Calculated properties

| Formula | System | Method | Remark | Result |
|---|---|---|---|---|
| AlN | tantalum-on-aluminum substitution, charge -1, spin 3/2, about Cs symmetry, nucleus: Al with 4 N at 1.85 to 1.91 Å, 5.25 Å from the atom with the most spin | r2SCAN on HSE06 geometries | sensitive to the k-mesh; the sign means little, as η is near 1 | quadrupole coupling constant CQ(²⁷Al) 2.67 MHz |
| θ-Al2O3 | defect pair of a magnesium-on-aluminum substitution and a silicon-on-aluminum substitution, charge -1, spin 1/2, on the Al site with 4 O at a mean 1.77 Å and the Al site with 6 O at a mean 1.93 Å, about C1 symmetry, nucleus: Al with 6 O at 1.82 to 2.05 Å, 3.31 Å from the atom with the most spin | DD-PBE0 on HSE06 geometries | this charge is never the stable one | quadrupole coupling constant CQ(²⁷Al) 2.54 MHz; Voronoi atomic spin population ρ 0.016 electrons |